Computed values

compound & space group & system & theory & remark & result \\
\hline
Rh2SnPb3 & Fmm2 & - & DFT-LDA & doubtful: it includes the strain energy of another functional's geometry & mixing energy relative to RhSn2 and RhPb2 in the I4/mcm structure 12.66 meV per atom \\
LaIrZn & - & (11-20)-oriented film, thickness ~11 Å, Ru replacing the outermost Ir atoms & DFT (PBEsol) & - & avg. NN distance r_NN 2.611 Å; out-of-plane distance between the outermost atoms 8.731 Å; first-neighbor distance from a substitutional site to the film's host atoms 2.392 Å \\
iron trigallide (FeGa3) & P42/mnm & Sc_Ga (2-fold site), 1 of 24 replaced & hybrid DFT (HSE06) & - & theoretical largest energy gap near the Fermi level 0.534 eV; theoretical HOMO-LUMO energy gap ΔE_HL 0.534 eV \\
RuSn2 (100) surface & I4/mcm & d_slab = 6.4 Å & hybrid DFT (HSE06) & - & theoretical VBM–CBM gap 0.00 eV \\
Ta3Mo2 & I4/mmm & neutral H interstitial, 25-atom cell, Mo-rich & PET-OMat-S (machine-learned potential) & - & formation enthalpy -0.31 eV \\
Ti7Rh & Immm & - & PBEsol+DMFT & - & maximum long-time d-shell magnetic moment in the paramagnetic phase 0.226 μ_B; largest instantaneous d-shell magnetic moment 1.685 μ_B; mass enhancement m*/m 1.232 \\
NaCoNi2O6 & C2/m & (100) surface, 9.3 Å film & r²SCAN+rVV10 & - & surface formation energy 1.74 J/m² \\
BeCdSe2 (010) surface & Pmc21 & d_slab = 20.9 Å & HSE12s & - & ionization energy 5.97 eV \\
NbW2Mo (110) surface & Fm-3m & d_slab = 6.7 Å & r²SCAN+SOC & doubtful: it includes the strain energy of another functional's geometry & surface formation energy 3.25 J/m² \\
Ru5Co2 & R-3m & - & DFT (PBEsol) & - & cell parameter a 2.635 Å; lattice parameter c 44.30 Å \\
Cs2PdS2 (010) surface & Immm & d_slab = 14.7 Å & HSE12s & - & theoretical minimum direct energy gap 2.045 eV \\
Cd2SnSe2S2 & P1 & - & hybrid DFT (HSE06) & - & formation energy -0.58 eV atom⁻¹ \\
ScInN2 & P3m1 & (11-20) surface, 3.6 Å film & hybrid DFT (HSE06) & - & electron affinity χ 2.75 eV \\
Zr6C5 & C2/m & - & mBEEF & - & electronic density of states near the Fermi level (within about 0.4 eV) 0.249 states/eV per atom \\
MgLa2MnO6 (11-20) surface & R-3 & d_slab = 11.0 Å & hybrid DFT (HSE06) & - & ionization energy 6.98 eV \\
cotunnite-type MnF2 & Pnma & (001) surface, 13.7 Å film & hybrid DFT (HSE06) & not the ground state & net magnetic moment μ 1.67 Bohr magnetons per atom \\
NbW6Mo & P4/mmm & Ta_Nb, 1 of 4 replaced & optB88-vdW & - & electronic density of states near the Fermi level (within about 0.4 eV) 0.448 states/eV per atom \\
Ir5Al6 (001) surface & Immm & d_slab = 19.0 Å & r²SCAN+rVV10 & - & theoretical VBM–CBM gap 0.00 eV \\
Pb2RuBiO6 & P21/c & - & hybrid DFT (HSE06) & not the ground state & theoretical VBM–CBM gap 1.21 eV \\
Rh4Ni3PtGe4 & P-43m & - & DFT (r2SCAN) & - & density 10.06 g/cm^3; avg. NN distance r_NN 2.417 Å; cell parameter a 5.616 Å; average distance from Pt to its 4 nearest neighbors 2.475 Å; average distance from Ni to its 4 nearest neighbors 2.418 Å \\
MgAg2TiS4 & I-4 & - & hybrid DFT (HSE06) & - & formation energy -0.96 eV atom⁻¹ \\
CaRuAsF & P4/nmm & - & DFT (PBEsol) & - & mean atomic volume 16.3 Å³ per atom \\
YGa2Sb & P4/mmm & Al_Sb, 1 of 8 replaced & r²SCAN+SOC & - & substitutional energy 0.09 eV \\
Fe2Co2PtNi & P-3m1 & (10-10) surface, 7.0 Å film & DFT (PBEsol) & - & avg. NN distance r_NN 2.385 Å; geometric slab thickness excluding atomic radii 5.058 Å; smallest interatomic separation 2.323 Å \\